Computed values

GaBP₂ in P4̄m2, #115, at 4 gigapascals | r²SCAN | relative change in volume ΔV/V0: -3.118 %
GaB2P2Sb in P3m1, at 5 GPa | r²SCAN | relative change in volume ΔV/V0: -4.132 %